ZrO2 in the tetragonal P42/nmc structure with Gd replacing 12.5% of the cations, charge-balanced by vacancies on 3.12% of the O sites, epitaxially strained to the (111) plane of the polar phase at +2% biaxial strain, in its own lowest-energy orientation, single Zr28Gd4O62 SQS | PBEsol (remark: not checked against measurements; the tetragonal cell is distorted, and is tetragonal only on average) | average high-frequency dielectric constant ε∞: 5.36
Hf0.5Zr0.5O2 in the tetragonal P42/nmc structure with Fe replacing 6.25% of the cations, charge-balanced by vacancies on 1.56% of the O sites, fully relaxed, single Hf15Zr15Fe2O63 SQS | HSE06 (remark: not checked against measurements; the tetragonal cell is distorted, and is tetragonal only on average; the cell is held, and may deform if free) | average high-frequency dielectric constant ε∞: 4.56
lanthanum and niobium co-doped tetragonal-phase Hf0.5Zr0.5O2 (P42/nmc), at 12.5% and 12.5% of cation sites, respectively, fully relaxed, single Hf12Zr12La4Nb4O64 SQS | LDA (remark: not checked against measurements; the tetragonal cell is distorted, and is tetragonal only on average) | average high-frequency dielectric constant ε∞: 5.50
t-phase ZrO2 (space group P42/nmc) with 12.5 cation% Ge, fully relaxed, single Zr28Ge4O64 SQS | LDA (remark: not checked against measurements; the tetragonal cell is distorted, and is tetragonal only on average) | average high-frequency dielectric constant ε∞: 5.42
ZrO2 in the tetragonal P42/nmc structure with Y replacing 6.25% of the cations, charge-balanced by vacancies on 1.56% of the O sites, epitaxially strained to the (001) plane of the polar phase at -2% biaxial strain, in its own lowest-energy orientation, single Zr30Y2O63 SQS | r2SCAN (remark: not checked against measurements) | average high-frequency dielectric constant ε∞: 5.02
HfO2 in the tetragonal P42/nmc structure with Sc replacing 6.25% of the cations, charge-balanced by vacancies on 1.56% of the O sites, epitaxially strained to the (001) plane of the polar phase at 0% biaxial strain, in its own lowest-energy orientation, single Hf30Sc2O63 SQS | LDA (remark: not checked against measurements; the tetragonal cell is distorted, and is tetragonal only on average) | average high-frequency dielectric constant ε∞: 5.11
monoclinic HfO2 (P21/c) alloyed with La and Nb at 3.12% and 3.12% of the metal sites, respectively, fully relaxed, single Hf30LaNbO64 SQS | r2SCAN+rVV10 (remark: not checked against measurements) | average high-frequency dielectric constant ε∞: 4.65
Hf0.5Zr0.5O2 in the tetragonal P42/nmc structure with Y replacing 18.8% of the cations, charge-balanced by vacancies on 4.69% of the O sites, fully relaxed, single Hf13Zr13Y6O61 SQS | r2SCAN (remark: not checked against measurements; the tetragonal cell is distorted, and is tetragonal only on average; nearer to cubic than to tetragonal) | average high-frequency dielectric constant ε∞: 4.69